MnNiTe2 (space group R3m), sheet, 1 layer; rev-vdW-DF2; mean density of states in a window of roughly ±0.2 eV centred on E_F 0.564 states/eV per atom; spin polarisation near the Fermi level 44.16 %; maximum local spin moment 3.258 Bohr magnetons
rhombohedral MgAl (space group R3̄m); DFT-PBE; mean density of states in a window of roughly ±0.2 eV centred on E_F 0.415 states/eV per atom; Fermi-surface average of v_F 11.81 10⁵ m/s
trigonal TaGeSi (space group P3₂12); DFT-PBE (remark: doubtful); mean density of states in a window of roughly ±0.2 eV centred on E_F 0.364 states/eV per atom
hexagonal diplatinum silicide, (101̄0)-oriented surface, 22.5 Å thick; DFT (LDA); mean density of states in a window of roughly ±0.2 eV centred on E_F 0.245 states/eV per atom
Pd, (001) film, about 10 Å thick; DFT-PBE; mean density of states in a window of roughly ±0.2 eV centred on E_F 2.179 states/eV per atom
MnSe, (001) film, about 10 Å thick, with Fe for the outermost Mn; DFT (LDA) (remark: doubtful); mean density of states in a window of roughly ±0.2 eV centred on E_F 1.367 states/eV per atom; spin polarisation near the Fermi level -58.29 %; maximum local spin moment 3.333 Bohr magnetons
rhombohedral dibarium nitride (space group R3̄m); DFT-PBEsol; mean density of states in a window of roughly ±0.2 eV centred on E_F 0.662 states/eV per atom; Fermi-surface average of v_F 2.780 10⁵ m/s
B20 manganese monogermanide, (001)-oriented surface, 4.8 Å thick; DFT-PBE; mean density of states in a window of roughly ±0.2 eV centred on E_F 0.720 states/eV per atom; spin polarisation near the Fermi level -22.26 %; maximum local spin moment 2.885 Bohr magnetons
tetragonal IrCoCdSi (space group P4mm), (110)-oriented surface, 6.0 Å thick; DFT-PBEsol; mean density of states in a window of roughly ±0.2 eV centred on E_F 0.890 states/eV per atom; spin polarisation near the Fermi level -29.55 %; maximum local spin moment 0.685 Bohr magnetons
orthorhombic chromium tetraboride (space group Immm); DFT (LDA); mean density of states in a window of roughly ±0.2 eV centred on E_F 0.098 states/eV per atom
Ag3O4 (space group P21/c), (010) surface, 9.3 Å film; DFT-PBE; mean density of states in a window of roughly ±0.2 eV centred on E_F 0.655 states/eV per atom
L10 PdNi, (110)-oriented surface, 7.5 Å thick; RPBE; mean density of states in a window of roughly ±0.2 eV centred on E_F 1.733 states/eV per atom; spin polarisation near the Fermi level -76.77 %; maximum local spin moment 0.939 Bohr magnetons
InAl6 (space group C2/m), (100) surface, 9.4 Å film; DFT-PBEsol; mean density of states in a window of roughly ±0.2 eV centred on E_F 0.513 states/eV per atom
monoclinic AgPt₃Au₂ (space group C2), (100)-oriented surface, 7.0 Å thick; rev-vdW-DF2; mean density of states in a window of roughly ±0.2 eV centred on E_F 0.857 states/eV per atom
orthorhombic NbWMo₂ (space group Cmm2); WC; mean density of states in a window of roughly ±0.2 eV centred on E_F 0.481 states/eV per atom; Fermi-surface average of v_F 6.903 10⁵ m/s
La2CuSi (space group P4/mmm); DFT-PBE; mean density of states in a window of roughly ±0.2 eV centred on E_F 0.767 states/eV per atom
Sc₂In, (101̄0)-cut slab, around 9 Å in thickness; DFT-PBE; mean density of states in a window of roughly ±0.2 eV centred on E_F 0.940 states/eV per atom
3R-NbS2 (space group R3m), sheet, 1 layer; DFT-PBE; mean density of states in a window of roughly ±0.2 eV centred on E_F 0.868 states/eV per atom
rhombohedral AlCu (space group R3̄m), (101̄0)-oriented surface, 4.0 Å thick; DFT-PBE; mean density of states in a window of roughly ±0.2 eV centred on E_F 0.466 states/eV per atom
NbAlMo (space group P3m1), (11-20) surface, 6.8 Å film; r2SCAN+SOC; mean density of states in a window of roughly ±0.2 eV centred on E_F 0.749 states/eV per atom
orthorhombic TaNbAsP (space group Imm2), (010)-oriented surface, 6.8 Å thick; DFT-PBE; mean density of states in a window of roughly ±0.2 eV centred on E_F 0.557 states/eV per atom
ThCr2Si2-type BaZn₂P₂, (100)-oriented surface, 5.9 Å thick; DFT-PBEsol; mean density of states in a window of roughly ±0.2 eV centred on E_F 0.126 states/eV per atom
PdNiBi2 (space group P-3m1), (10-10) surface, 3.7 Å film; DFT-PBE; mean density of states in a window of roughly ±0.2 eV centred on E_F 1.026 states/eV per atom
trigonal TiMoN₂ (space group P3̄m1), (101̄0)-oriented surface, 12.2 Å thick; rVV10; mean density of states in a window of roughly ±0.2 eV centred on E_F 0.427 states/eV per atom